First-principles data

Within DFT-HSE06, the (In_Hf–Y_Hf) defect complex in m-hafnium oxide is found to have an Eb for In_Hf⁻ + Y_Hf⁻ → (In_Hf-Y_Hf)²⁻ (> 0 is attractive) of -0.16 eV.